DFT results

* free-standing h-BN monolayer with an Ag adatom: r²SCAN+rVV10 (remark: not checked against measurements) defect formation energy in the neutral charge state, with the Ag chemical potential set by fcc Ag 2.87 eV
* polar o-ZrO2 with 18.8% of the cations replaced by Yb and 4.69% of the O sites left vacant as compensation, fully relaxed, single Zr26Yb6O61 SQS: r²SCAN+rVV10 (remark: the polar phase is strongly distorted) mass density ρ 6.616 g/cc, effective polar vibrational mode frequency 266 1/cm
* cubic HfO2 (111) slab model (space group P-43m, 8 cation layers, no substrate), clean slab with symmetry constraints: PBEsol on r²SCAN+rVV10 geometries (remark: not checked against measurements) parent-crystal ΔE vs. bulk monoclinic (P21/c) 155.8 meV per cation
* W(110) with 3.5×10¹⁴ cm⁻² F adsorbed on the terrace, etch step *WOF + *F → WOF2(g) (the W is an adatom, and takes F from the terrace), lateral cell area of 1.13 nm²: transition-state theory on rev-vdW-DF2//r²SCAN+rVV10 (remark: not checked against measurements; the products lie above the transition state) log10[k(25 °C)/s⁻¹] for crossing the barrier 1.8, log10[k(250 °C)/s⁻¹] for crossing the barrier 6.5, log10[k(600 °C)/s⁻¹] for crossing the barrier 9.1